First-principles data

When tetragonal Rb<sub>2</sub>NbO<sub>3</sub>F (I4mm) is calculated with r2SCAN, static, by perturbation theory, the zero-frequency NLO coefficient d for co-polarized fields, maximized over direction is 4.81 pm/V and the static powder SHG coefficient is 4.06 pm/V.
When monoclinic Cu<sub>2</sub>TiTe<sub>3</sub> (C2/m) is calculated with r2SCAN+rVV10, the calculated energy gap is 0.00 eV.
We ran r2SCAN, Reuss's bound at 300 K on cubic Ca<sub>3</sub>LaPd<sub>4</sub> (Im-3m) and found that its r2SCAN Reuss-averaged bulk modulus at 300 K is 60.4 GPa.
We ran hybrid DFT (HSE06) on orthorhombic SnAsPS (Pmn2<sub>1</sub>) and found that its calculated minimum direct band gap is 1.03 eV.
When monoclinic lithium scandium bromide (Li<sub>3</sub>ScBr<sub>6</sub>) (C2/m) is calculated with DFT (r2SCAN), the calculated minimum direct band gap is 3.51 eV.
When rhombohedral Ni<sub>5</sub>Be<sub>4</sub>Si<sub>3</sub> (R-3m) is calculated with phonons alone in r2SCAN, at 300 K, the electronic mean free path ℓ at T = 300 K calculated with r²SCAN is 22.3 nm.
When monoclinic Ba<sub>2</sub>Cd<sub>2</sub>SbAs<sub>2</sub> (C2/m) is calculated with hybrid DFT (HSE06), the calculated minimum direct band gap is 0.63 eV.
When hexagonal Pt<sub>3</sub>HgIn<sub>2</sub> (P-6m2) is calculated with r2SCAN+rVV10, the theoretical density is 13.78 g cm⁻³, the E<sub>coh</sub> is 4.51 eV atom⁻¹ and the density of states at the Fermi energy is 0.189 per eV per atom.
We ran r2SCAN+rVV10 on potassium hexafluorobismuthate(V) (KBiF₆) (#31) and found that its calculated minimum direct band gap is 3.88 eV.
When tetragonal Tl<sub>2</sub>FeIF<sub>4</sub> (P4/mmm) is calculated with DFT (r2SCAN) (remark: or more), the effective electron mass m<sub>n</sub>* in the direction of largest mass is 50 m0 and the highest hole effective mass in any crystal direction is 50 m0.
We ran r2SCAN+rVV10 on hexagonal LiPdPt<sub>2</sub>B (P-62m) and found that its volume is 13.6 Å³ per atom.
We ran hybrid DFT (HSE06) on BiAsO4 (I41/a) and found that its calculated energy gap is 4.42 eV.